rev-vdW-DF2 gives a 2D form of 2H-MoTe<sub>2</sub> (space group P6<sub>3</sub>/mmc) (layer number N = 1) (remark: doubtful) a m<sub>h</sub>* (harmonic average over directions) of 0.704 m0. PBEsol gives a trigonal Cs<sub>2</sub>SnF<sub>6</sub>(11-20) slab (space group P-3m1) (thickness t = 9.4 Å) an average nearest-neighbor distance of 2.196 angstrom, a film thickness measured between the outermost atomic centers of 8.960 angstrom and a separation of the closest pair of atoms of 1.946 angstrom. PBE predicts that monoclinic Ge<sub>3</sub>Sn<sub>3</sub>N<sub>8</sub> (space group Pm) has a V/N of 14.8 Å3/atom. HSE06@PBE gives rhombohedral ZnCdGeSiO<sub>6</sub> (space group R3) a calculated energy band gap of 4.19 eV. HSE06 predicts that an orthorhombic ZrTiO<sub>4</sub>(100) slab (space group Pmma) (thickness t = 5.8 Å) has an IP of 7.44 eV. LDA predicts that a 2D form of monoclinic W<sub>3</sub>S<sub>4</sub>Se<sub>2</sub> (space group Cm) (layer count 4) (remark: doubtful) has an electron affinity of 3.74 eV. LDA gives trigonal SnPtSe<sub>4</sub> (space group P-3m1) a density of states within about 0.4 eV of the Fermi energy of 0.222 states/eV per atom. r²SCAN predicts that ThCu2Si2 (space group P4/nmm) has a V/N of 16.6 Å3/atom. HSE03 gives a sheet of SnZnSe2 (space group R3m) (2 layers) a calculated min. direct gap of 1.127 eV. PBEsol predicts that neutral V<sub>C</sub> (next to 1 Ge, 1 Si and 2 Sn) in monoclinic SnGeSi<sub>2</sub>C<sub>4</sub> (space group Pm) (32-atom host supercell, chemical potentials taken from the elemental phases) has a ΔE<sub>f</sub> of 0.98 eV. PBEsol predicts that chalcopyrite AgAlTe<sub>2</sub> has a modulus of rigidity (Hill average) of 17.58 GPa, an E<sub>VRH</sub> of 47.21 GPa, a c<sub>11</sub> of 66.19 GPa, a c<sub>12</sub> of 42.24 GPa, a c<sub>13</sub> of 42.94 GPa and a c<sub>33</sub> of 62.65 GPa. LDA predicts that a 2D form of bismuthinite (Bi<sub>2</sub>S<sub>3</sub>) (layer number N = 1) has a m<sub>e</sub>* of 0.28 m0. RPBE gives the (0001) surface of alpha-quartz GeO2 (space group P3221) (9.5 Å film) an electron affinity of 4.29 eV. r²SCAN+D3(BJ) predicts that Br<sub>S</sub> (next to 2 Mo and 1 W) in orthorhombic NbW<sub>2</sub>MoS<sub>8</sub> (space group Pmm2) (1-in-32 replacement) has a density of states within about 0.4 eV of the Fermi energy of 0.185 states/eV per atom. PBE+rVV10L predicts that a 2D form of monoclinic Hf<sub>3</sub>VSe<sub>8</sub> (space group C2/m) (layer count 2) (remark: doubtful) has a WF of 5.28 eV. PBE predicts that a (110)-oriented slab of Al<sub>2</sub>Cu (about 8 Å thick, with ruthenium in place of the outermost aluminum) has a calculated energy band gap of 0.00 eV. vdW-DF predicts that a rhombohedral AuAg(11-20) slab (space group R-3m) (thickness t = 7.2 Å) has a density of states within about 0.2 eV of the Fermi energy of 0.309 states/eV per atom. PBEsol gives an orthorhombic ZrTaIr<sub>2</sub>Si<sub>2</sub>(100) slab (space group Pmn2<sub>1</sub>) (thickness t = 5.8 Å) a WF of 4.63 eV. PBEsol gives neutral V<sub>Zr</sub> (site 2 of 3) in trigonal ZrSiC<sub>2</sub> (space group P3m1) (36-site supercell) (remark: doubtful) a total magnetic moment per cell of 0.463 Bohr magnetons and a highest spin magnetic moment among all atomic sites of 0.097 Bohr magnetons. PET-MAD-S 1.6 (machine-learned potential) gives Pb2SnSe2Te (space group Imm2) a V/N of 30.8 Å3/atom. PET-OMat-S (machine-learned potential) predicts that monoclinic TaNb<sub>3</sub>P<sub>2</sub>N<sub>2</sub> (space group Pm) has a bulk elastic modulus of 210 GPa. WC gives neutral V<sub>Zn</sub> in rock salt ZnO (supercell of 32 atoms, under zinc-rich conditions) (remark: doubtful: it includes the strain energy of another functional's geometry) a ΔE<sub>f</sub> of 4.66 eV. WC gives the (11-20) surface of AgInTe2 (space group R3m) (7.0 Å film) an IP of 4.94 eV. MACE-MPA-0 (machine-learned potential) gives the (100) surface of Fe2GeSi (space group P21) (4.6 Å film) a surface energy γ of 1.55 J/m².